r2SCAN+rVV10 predicts that a free-standing (100) slab of nonpolar orthorhombic (Pbcn) ZrO₂ with 6 cation layers (indexed on a 5.0 × 5.6 × 5.2 Å cell, at -1.5% biaxial strain, bare) (remark: not checked against measurements; the Pbcn crystal isn't quite a minimum; the film left that phase as it relaxed, and what it became depends on the search) has a mean bond length of O bound to 2 cations (at the surface) of 1.98 Å, a mean Bader charge of O bound to 2 cations (at the surface) of -1.21 e, a mean bond length of O bound to 4 cations (at the surface) of 2.27 Å and a mean Bader charge of O bound to 4 cations (at the surface) of -1.39 e.
r2SCAN+rVV10 predicts that a vacuum-separated Hf₀.₅Zr₀.₅O₂ (010) slab containing 7 cation layers and constructed from the monoclinic structure (space group P21/c) (Hf and Zr in alternate planes, bare) (remark: not checked against measurements) has a mean bond length of O bound to 2 cations (at the surface) of 1.98 Å, a mean Bader charge of O bound to 2 cations (at the surface) of -1.24 e, a mean bond length of O bound to 4 cations (at the surface) of 2.23 Å and a mean Bader charge of O bound to 4 cations (at the surface) of -1.37 e.
r2SCAN+rVV10 predicts that a free-standing (011) film of 6 cation layers cut from monoclinic (P21/c) HfO2 (bare) (remark: not checked against measurements) has a mean bond length of O bound to 2 cations (at the surface) of 1.97 Å, a mean Bader charge of O bound to 2 cations (at the surface) of -1.22 e, a mean bond length of O bound to 3 cations (at the surface) of 2.11 Å and a mean Bader charge of O bound to 3 cations (at the surface) of -1.32 e.
r2SCAN+rVV10 predicts that a substrate-free SnO₂ film (tetragonal rutile, P42/mnm) with (100) orientation and 3 layers of cations (bare) (remark: not checked against measurements) has a mean bond length of O bound to 2 cations (at the surface) of 2.00 Å, a mean Bader charge of O bound to 2 cations (at the surface) of -1.16 e, a mean bond length of O bound to 3 cations (at the surface) of 2.10 Å and a mean Bader charge of O bound to 3 cations (at the surface) of -1.27 e.
r2SCAN+rVV10 gives a freestanding (001)-oriented brookite (Pbca) TiO₂ film 6 cation layers thick (indexed on a 9.2 × 5.4 × 5.1 Å cell, with 5 H2O taken up on each face per 50 Å² cell) (remark: not checked against measurements; some molecules are loosely bound and turn easily; sensitive to the arrangement of H) a mean bond length of O bound to 2 cations (at the face with the higher vacuum level) of 1.83 Å, a mean Bader charge of O bound to 2 cations (at the face with the higher vacuum level) of -1.09 e, a mean bond length of O bound to 3 cations (at the face with the higher vacuum level) of 1.96 Å, a mean Bader charge of O bound to 3 cations (at the face with the higher vacuum level) of -1.18 e, a mean bond length of OH bound to 1 cation (at the face with the higher vacuum level) of 1.93 Å and a mean Bader charge of OH bound to 1 cation (at the face with the higher vacuum level) of -0.63 e.